compound; symmetry; system; expt.; method; remark; result
Ca4NiCo3; Pmm2; -; -; r²SCAN; -; "density of states within about 0.2 eV of the Fermi level 0.703 states/eV per atom; spin polarisation near the Fermi level -38.81 %; largest spin moment on one atom 1.564 μB"
La₅Ag₄Zn; P4/mmm, no. 123; -; -; OFR2; -; density of states within about 0.2 eV of the Fermi level 0.975 states/eV per atom
Sc₂InS; R3m, no. 160; -; -; MACE-MPA-0 (machine-learned potential); without LO-TO splitting; top optical phonon 314 cm-1
Sc₃CoGa; P6₃/mmc, no. 194; -; -; PBEsol; -; volume 19.1 Å³/atom
cubic AgTaO₃; -; on the lattice of KTaO3; -; PBEsol; -; bulk modulus 197 GPa
Ba₄ZrTaRu₂O₁₂; R-3m, no. 166; -1% biaxial strain in the (0001) plane; -; r2SCAN+D3(BJ); -; "density of states within about 0.4 eV of the Fermi level 0.227 states/eV per atom; spin polarisation near the Fermi level -98.88 %; largest spin moment on one atom 0.945 μB"
Ni₂B; Immm, no. 71; at 4 GPa; Ni2B (CuAl2 type, I4/mcm) at ambient pressure: density 7.9 g/cm³; r²SCAN; -; "density 7.742 g/cm³; mean distance to the nearest neighbour 2.073 Å; mean distance from the Ni site to its 3 nearest neighbours 2.074 Å"
Sc₅GaN₆; C2/m, no. 12; -; -; MS1; -; calculated smallest direct gap 1.764 eV
Cs2LuScS4; R-3m; -; -; PBEsol; -; volume 25.8 Å³/atom
Se; C2/c, no. 15; -; -; r2SCAN+D3(BJ); -; mean distance from the Se site to its 2 nearest neighbours 2.353 Å
CuNi2AuIn2; Cmmm; -; -; PBEsol; -; volume 16.9 Å³/atom
SrAu₂Sn₂; P4/nmm, no. 129; on the lattice of SrAu2Zn2; -; N12; doubtful; density of states within about 0.2 eV of the Fermi level 0.413 states/eV per atom